Simulation summary

We ran transition-state theory on r2SCAN+rVV10 on the reaction O-H* + HBpin → O-B(pin)* + H2 (HBpin = pinacolborane) on a-SiO$_{2}$ (4.1 OH/nm²) (supercell area 1.45 nm², p$_{gas}$ = 10 Pa) (remark: this method missed its lab check on sticking probabilities; one patch of a glass that a learned potential made; the slab has a lower form) and found that its E$_{a}$(from adsorbed state, 250 °C) in the Arrhenius rate law is 1.08 eV, its base-10 logarithm of the Arrhenius A factor for reaction from the adsorbed precursor state in s⁻¹ at 250 °C is 11.2, its log10 k$_{fwd}$ (k$_{fwd}$ in s⁻¹, adsorbed reactant) at 250 °C is 0.8, its log10 k$_{r}$ (reverse reaction, k$_{r}$ in s⁻¹) at 250 °C is -2.3 and its log10 of the reaction probability per impingement at T = 250 °C is -7.8.